Calculated properties

| Crystal | Space group | Theory | N(E) within ~0.2 eV of E_F [states/eV per atom] | Spin polarization near E_F [%] | max. atomic spin moment m_s [μB] |
|---|---|---|---|---|---|
| Cr3Co3Bi2 | P-6m2 | LDA | 1.125 | -35.74 | 1.028 |